Ge5SiN8 in Pm, under uniaxial strain of +2% in the [001] direction by MACE-MPA-0 (machine-learned potential) -> energy relative to the unstrained cell 2.532 meV/atom, uniaxial stress, positive in tension 3.494 GPa
Co3Cu3Sn2 in Pmm2, under uniaxial strain of +1.2% in the [100] direction by SevenNet-0 (machine-learned potential) -> energy relative to the unstrained cell 0.547 meV/atom, uniaxial stress, positive in tension 1.069 GPa
AgReO4 in I41/a, (100) biaxial strain, ε = +2.4% by PET-OMAD-S (machine-learned potential) -> energy relative to the unstrained cell 2.939 meV/atom, mean in-plane stress, positive in tension 1.368 GPa
rocksalt ScN in Fm-3m, (001) biaxial strain, ε = +1% by SevenNet-l3i5 (machine-learned potential) -> energy relative to the unstrained cell 2.865 meV/atom, mean in-plane stress, positive in tension 3.902 GPa
hexagonal CsMgCl3, biaxially strained by -4.5% in the (0001) plane, cell otherwise fixed by LDA -> energy relative to the unstrained cell 29.11 meV/atom, mean in-plane stress, positive in tension -4.847 GPa
KSrCO3F in P-6m2, (0001) biaxial strain, ε = -1% by PET-OMat-S+D3(BJ) (machine-learned potential) -> energy relative to the unstrained cell 1.253 meV/atom, mean in-plane stress, positive in tension -1.272 GPa
cubic BaZrO3, under uniaxial strain of +1.2% in the [111] direction by rigid-ion Morse (force field) -> energy relative to the unstrained cell 1.418 meV/atom, uniaxial stress, positive in tension 2.568 GPa
Co3PtSi4 in R3, +2.25% shear, axes [11-20] and [0001] by PET-OMat-S (machine-learned potential) -> energy relative to the unstrained cell 1.305 meV/atom, shear stress 1.582 GPa
GeSe, atomically thin sheet, εxx = +3%, other strain components zero, x ∥ shortest lattice vector by PET-OMat-S (machine-learned potential) -> energy relative to the unstrained cell 4.687 meV/atom, uniaxial stress, positive in tension 1.125 N/m
Y2Sc3N5 in R-3m, (0001) biaxial strain, ε = +0.5% by LDA -> energy relative to the unstrained cell 0.794 meV/atom, mean in-plane stress, positive in tension 2.238 GPa
MnFeCo6 in P4/mmm, biaxially strained by +1.6% in the (110) plane, cell otherwise fixed by SevenNet-0 (machine-learned potential) -> energy relative to the unstrained cell 5.958 meV/atom, mean in-plane stress, positive in tension 5.425 GPa
AgCuS in P4/nmm, (100) biaxial strain, ε = +2.4% by PET-MAD-S 1.6 (machine-learned potential) -> energy relative to the unstrained cell 5.783 meV/atom, mean in-plane stress, positive in tension 2.312 GPa